Computed values

r2SCAN predicts that KScSn2O6 (space group Amm2) has a mass density of 5.219 g/cm3, a mean nearest-neighbour distance of 2.094 angstrom, a unit cell dimension a of 8.048 angstrom, a b of 5.641 angstrom, a cell parameter along the c axis of 5.851 angstrom and an average Sn-site bond length (6 nearest neighbors) of 2.049 angstrom. MACE-MPA-0 (machine-learned potential) predicts that trigonal FeCoO2 (space group P3m1) (uniaxial [0001] strain of +1.5%) has a strain energy per atom of 1.658 meV per atom and a uniaxial tensile stress (negative in compression) of 3.389 GPa. PW91 gives orthorhombic Mg2ScV (space group Pmmm) (FM spin arrangement) an E_f of 0.23 eV atom⁻¹. PBEsol gives tetragonal CoNi3Si8 (space group P4/mmm) a near-Fermi-level density of states (DOS, window half-width ≈ 0.4 eV) of 0.205 states/eV per atom. PBEsol gives monoclinic ordered AlP0.25As0.5Sb0.25 (space group Cm) a K0 of 69 GPa. vdW-DF-cx gives orthorhombic Fe2PtNi (space group Pmmm) a volume per atom of 12.3 Å³/atom. PBEsol gives L12 AgAu3 (space group Pm-3m) (+1.5% equibiaxial strain in (001)) a volume per atom of 17.0 Å³/atom. r2SCAN gives Ge3STe2 (space group I4/mmm) a unit cell dimension a of 4.114 angstrom, a cell parameter along the c axis of 17.33 angstrom, a mass density of 5.720 g/cm3 and a mean nearest-neighbour distance of 2.782 angstrom.